Q: What does DFT-PBEsol give for BaBi2Cl8 (C2/m)?
A: The heat of formation is -1.43 eV per atom.

Task: estimate the PET-MAD-S 1.6+D3(BJ) (machine-learned potential) result for BiSbSeTe2 (R3m).
Answer: heat of formation -0.29 eV per atom